Calculated properties

Formula  Symmetry  System  Theory  Compression modulus [GPa]  observed
GeO2  Pa-3  cell parameters taken from RuO2  GGA-PBEsol  182  unstrained GeO2 (rutile type, P42/mnm): bulk modulus 250 GPa
In3Al2N2Sb3  Imm2  -  PET-OMAD-S (machine-learned potential)  74  -